Computed values

SiTe [Cmc2_1] by r²SCAN+rVV10, under hydrostatic pressure => bulk modulus B under hydrostatic conditions 23 GPa